[DFT (LDA)] In3N2P [P3m1, No. 156], +3% uniaxial strain along [11-20]: density of states within about 0.4 eV of the Fermi level = 0.076 states/eV per atom
[vdW-DF3-opt2] ordered Sr0.5Ca0.5RuSi [P4mm, No. 99]: density of states within about 0.4 eV of the Fermi level = 0.455 states/eV per atom
[DFT (LDA)] hexagonal WN [P-6m2, No. 187]: density of states within about 0.4 eV of the Fermi level = 0.503 states/eV per atom
[hybrid DFT (HSE06)] CaMgAg2 [C2/m, No. 12]: density of states within about 0.4 eV of the Fermi level = 0.413 states/eV per atom